DFT results

crystal; system; functional; remark; result
wz-Zn₀.₆₇Mg₀.₃₃O with Ti and compensating vacancies on 4.17% and 4.17% of the cation lattice sites, respectively; stress-free, one quasi-random Zn28Mg16Ti2O48 cell; r²SCAN+rVV10; -; "volume per cation 23.15 Å3; unit-cell c/a ratio 1.517; ⟨u⟩ 0.4084"
reaction HCOOH* → HCO* + OH* on Mo(321) precovered with 2.4 (Cp) per nm²; 1.67 nm² cell; harmonic transition-state theory on optB88-vdW//rev-vdW-DF2; "the same calculation in rev-vdW-DF2 missed its lab check on clean surfaces' barriers; the layer rearranges into a lower form than its reference; the layer has a lower arrangement that the search missed"; log10 of the reverse reaction rate per site in s⁻¹ at unit coverages and 300 °C -2.2
otherwise clean Si(001)-2×1, strained by −1.5% in its plane; "reaction SiH3* → SiH2* + H* (decomposition of an adsorbed fragment; the group's H moves to a surface Si atom that is three or more bonds from its site, and its Si atom bonds to a surface Si atom that is two bonds from its site) at the two atoms of one dimer (Si-SiH3 and Si-H), 2.29 nm² cell"; rev-vdW-DF2//r²SCAN+rVV10; "r2SCAN+rVV10 missed its lab check on barriers; a bare dimer is flat rather than buckled in some state; a spin crossing wasn't calculated; its electronic state is in doubt"; "Ea 1.27 eV; activation energy of the reverse reaction 1.60 eV"
a single W adatom on bare TiN(111), ending in Ti; -; RPBE; "the same calculation in r2SCAN+rVV10 missed its lab check on barriers; the program warned about an electronic state; the slab's magnetism may be an artefact"; lowest-barrier direction's hop activation energy 0.223 eV
β-Si₃N₄(0001) bearing 6.0 NH₂ groups and 6.0 NH groups per nm²; "reaction Hf-N-H* + TiCl4 → Hf-N-TiCl3* + HCl (next cycle's ligand exchange; following N-H* + HfCl4 → N-HfCl3* + HCl and then N-HfCl3* + NH3 → N-HfCl2(NH2)* + HCl and then N-HfCl2(NH2)* + NH3 → N-HfCl(NH2)2* + HCl and then N-HfCl(NH2)2* + NH3 → N-Hf(NH2)3* + HCl; the grafted Hf is bonded to one N and two NH2 of the surface), 1.50 nm² cell"; rev-vdW-DF2//r²SCAN+rVV10; not checked against measurements; "adsorption energy before reaction, E(adsorbed) − E(separated) -1.84 eV; reaction energy from separated reactants to separated products -0.71 eV; E(separated products, best site found) − E(separated reactants) -0.78 eV; reaction energy from separated reactants to adsorbed products, before desorption -1.83 eV; desorption energy of the gaseous product 1.12 eV"
Zn substituting for the Ga of a Ga dangling bond with three N back-bonds near the interface of SiO₂ on the polar faces of Al₀.₂₅Ga₀.₇₅N; 0.6 Å into the Al0.25Ga0.75N from interface 1, the metal face, (0001), of Al0.25Ga0.75N against SiO2; HSE06; one site in one model; "net spin magnetic moment in charge state 0 0.00 μ_B; d(Zn–N), shortest bond of the Zn atom, q = 0 1.949 Å; IAO charge of the Zn atom, charge state 0 1.47 e"
a shorted capacitor of polar (Pca21) Hf0.5Zr0.5O2 (001) between Ta-ended TaN(111) electrodes; 8 cation planes thick, ordered alloy, rock-salt TaN strained to fit the film, abrupt single-domain model, polarization counted from cubic fluorite; LDA on r²SCAN+rVV10 geometries; "the same calculation in r2SCAN+rVV10 missed its lab check; an electrode reconstructed; includes any change in the interface's bonding"; n-type SBH difference between polarization states (away from minus toward the electrode) -0.76 eV
capacitor at V = 0 (film: wurtzite Al₀.₈₆B₀.₁₄N (0001), both electrodes: TaN (111) with Ta termination); 8 cation planes thick, ordered alloy with zigzag chains of the rarer cation, rock-salt TaN strained to fit the film, single domain; RPBE on r²SCAN+rVV10 geometries; "not checked against measurements; an interface reacted"; Ez in the film (+z along the out-of-plane polarization) 0.6 MV/cm